Simulation summary

According to HSE06@PBE, the (11-20) face of ordered ZnS0.5Se0.5 (R3m, rhombohedral) (film thickness 7.8 Å) has a calculated band gap of 3.3 eV.
According to MACE-MPA-0 (machine-learned potential), v(C)× in C2Cu2MgZr (P4/mmm, tetragonal) (24-atom supercell, referenced to the pure elements) has a formation energy of -0.3 eV.
According to DFT (PBE), the (100) face of ordered Zr0.5Ti0.5O2 (C2, monoclinic) (film thickness 7.3 Å) (remark: doubtful: it includes the strain energy of another functional's geometry) has a surface energy of 0.8 J/m².
According to DFT (PBEsol), the (10-10) face of WN (tungsten mononitride) (P63mc, hexagonal) (film thickness 10.0 Å) has a work function of 4.9 eV. When WN (phase not stated) is measured, the work function is 5 eV.